- gas-phase protolysis MoO2(acac)2 + CH3OH → MoO2(CH3O)(acac) + Hacac, Hacac: acetylacetone (enol), acac: acetylacetonate: transition-state theory with Eckart tunneling on r²SCAN-D4//ωB97X-D3(BJ) (remark: the same calculation in ωB97M-V missed its lab check on rates; overstated, as the saddle lies below the reactants) log10 of the rate constant in cm³ molecule⁻¹ s⁻¹ (100 °C, high-pressure limit) -12.1, log10 of the rate constant in cm³ molecule⁻¹ s⁻¹ (200 °C, high-pressure limit) -12.7, log10 of the rate constant in cm³ molecule⁻¹ s⁻¹ (300 °C, high-pressure limit) -13.0, log10 of the rate constant in cm³ molecule⁻¹ s⁻¹ (400 °C, high-pressure limit) -13.3
- hydrogenated amorphous SiCN with 21 atomic percent hydrogen (simulated as Si46N32C26H28), one NH3 molecule, at one cell's bottleneck, in a ring of 7 Si, 2 C and 5 N atoms, centred 1.33 Å from the nearest atom of the undisturbed glass, closest contact H to H 1.70 Å, at the transition state: r²SCAN+rVV10 (remark: the glass is a bond-switching model; bonds of the glass change; for the intact gas, which may also react with the glass; counted from a lower form of the glass; a lower path may be missing) Bader charge of the molecule -0.02 e, longest bond length in the molecule 1.020 Å, largest displacement of an atom of the glass 1.62 Å, strain energy of the glass 1.31 eV
- initially clean Mo(100) after adsorption of 7.6 H atoms per nm², reaction H(g) → H(surface), 0.79 nm² cell: rev-vdW-DF2//r²SCAN+rVV10 (remark: r2SCAN+rVV10 missed its lab check; r2SCAN+rVV10's magnetism here may be an artefact) mean reaction energy (from zero up to this coverage) -3.08 eV
- vacant O site with NH introduced, near the interface of amorphous HfO2 on amorphous SiO2, 5.5 Å into the amorphous SiO2 from interface 1: r²SCAN (remark: one site in one model; this method missed its lab check) N-H bond length (charge state 0) 1.011 Å, harmonic N-H stretch wavenumber (charge state 0) 3486 cm-1, anharmonic N-H stretch wavenumber (charge state 0) 3306 cm-1, harmonic N-D stretch wavenumber (charge state 0) 2547 cm-1, anharmonic N-D stretch wavenumber (charge state 0) 2451 cm-1